Simulation summary

rVV10 predicts that a two-dimensional structure of indium telluride (In2Te3) (space group P1) (3L) (remark: doubtful) has an ionization energy of 5.34 eV.

HSEsol gives a (10-11)-oriented slab of sodium lithium lead antimonide (Na2Li2PbSb2) (approximately 8 Å thick, indexed in the ordered unit cell, with In on the outermost Li sites) an ionization energy of 4.45 eV.

DFT-LDA gives a (001)-oriented surface of beryllium phosphide (BeP2) (space group P21/c) (10.3 Å thick layer) an ionization energy of 5.43 eV.

WC gives the (010) surface of Lu2Te3 (space group Fddd) (11.9 Å film) an ionization energy of 4.93 eV.

r²SCAN predicts that a two-dimensional structure of S3SeSn2 (space group Cm) (1-layer) (remark: doubtful) has an ionization energy of 6.75 eV.

HSE gives AgFSrTe (100) (space group P4/nmm) (10.7 Å thick layer) an ionization energy of 3.71 eV.

HSE gives a (100)-oriented slab of Al2AsInP2 (approximately 8 Å thick, indexed in the ordered unit cell, with N on the outermost As sites) an ionization energy of 5.66 eV.

HISS+SOC gives a (11-20)-oriented surface of cesium thallium telluride (CsTlTe) (space group P3m1) (12.4 Å thick layer) an ionization energy of 4.04 eV.

DFT-LDA gives Ca2GeS4 (001) (space group Fddd) (11.3 Å thick layer) an ionization energy of 6.30 eV.

GGA-PBEsol predicts that a (100)-oriented surface of indium aluminum selenide (InAlSe2) (space group I4/mcm) (4.1 Å thick layer) has an ionization energy of 5.33 eV.

HSE predicts that a two-dimensional structure of Hf2S4Se2Zr has an ionization energy of 6.73 eV.

GGA-PBEsol gives AuCsSeTe2 (100) (space group C2/c) (9.7 Å thick layer) an ionization energy of 4.52 eV.